First-principles data

compound & space group & expt. & functional & bulk modulus K [GPa] \\
\hline
calcium selenate & Imma, No. 74 & - & DFT (r2SCAN) & 53 \\
Ti3BC2 & Cmcm, No. 63 & - & DFT (r2SCAN) & 234 \\
intermetallic MoRu7 & P-6m2, No. 187 & - & DFT (r2SCAN) & 329 \\
Co7TaO12 & P1 & - & r²SCAN+U & 200 \\
zinc iron scandium oxide (Zn7FeScO10) & Pm, No. 6 & - & r²SCAN+U & 157 \\
K2CuBi & Cmcm & - & r²SCAN+rVV10 & 19 \\
technetium mononitride & Pm-3m, No. 221 & - & DFT (r2SCAN) & 350 \\
intermetallic BaPbSn & Pnma, No. 62 & - & r²SCAN+rVV10 & 24 \\
MgBe2H6 & P21/c & - & DFT (r2SCAN) & 19 \\
ZrTi2Fe2Rh3Sn3 & Imm2, No. 44 & - & DFT (r2SCAN) & 152 \\
barium tungsten oxide (BaW2O6) & C2/m, No. 12 & - & r²SCAN+U & 91 \\
lithium zinc scandium sulfide (LiZn2ScS4) & P-3m1, No. 164 & - & DFT (r2SCAN) & 63 \\
potassium yttrium diphosphate & P2_1/c, No. 14 & - & r²SCAN+rVV10 & 36 \\
copper osmium oxide (CuOs2O6) & Immm, No. 71 & - & r²SCAN+U & 219 \\
ScTa2Mo2Co10Zn5 & I4/mmm, No. 139 & - & DFT (r2SCAN) & 174 \\
intermetallic Pd8InBi2 & Immm, No. 71 & - & DFT (r2SCAN) & 137 \\
BaGe2As2 & P42mc & - & DFT (r2SCAN) & 49 \\
Cu2O(O2) & C2/c, No. 15 & - & r²SCAN+U & 125 \\
Li2C2O4·8H2O & P-1, No. 2 & - & r²SCAN+rVV10 & 28 \\
Mg3IrO6 & R3 & - & DFT (r2SCAN) & 157 \\
intermetallic ZrFe2Co2Al8 & P4/nmm, No. 129 & - & DFT (r2SCAN) & 140 \\
niobium chromium manganese silicide (Nb3CrMn2Si3) & Amm2, No. 38 & - & DFT (r2SCAN) & 160 \\
intermetallic NbWFe4 & P6_3mc, No. 186 & - & DFT-PBEsol & 259 \\
Li3HTeO5 & P-1, No. 2 & - & DFT (r2SCAN) & 57 \\
yttrium titanium oxide (YTi15O24) & P1, No. 1 & - & r²SCAN+U & 189 \\
Ba2Mn2Co4Ni4Be3Si3As4 & I4/mmm, No. 139 & - & DFT (r2SCAN) & 104 \\
fluorite-type barium dichloride & - & BaCl2 (Pnma): bulk modulus 47.2 GPa & r²SCAN+rVV10 & 34 \\
2H-niobium(IV) selenide & - & bulk modulus 41 GPa & DFT (r2SCAN) & 33 \\
Ta3Nb2Ir15 & R-3m & - & DFT (r2SCAN) & 346 \\
manganese rhodium gallium silicide (Mn4Rh2GaSi) & P-4m2, No. 115 & - & DFT (r2SCAN) & 141 \\
nickel iron aluminum oxide (Ni2Fe3AlO8) & Imma, No. 74 & - & DFT (r2SCAN) & 196 \\
ZrSeS2 & P2_1/m, No. 11 & - & r²SCAN+rVV10 & 39 \\